Calculations on a silver-for-gallium substitution in β-Ga2O3 (q = +1, S = 1/2, 6-fold coordinated Ga site with a mean O–Ga distance of 2.00 Å, approximate C1 symmetry) with r²SCAN on HSE06 geometries yield a net spin on all the Ag atoms of 0.32 electrons, a net spin on all the Ga atoms of 0.00 electrons and a net spin on all the O atoms of 0.69 electrons.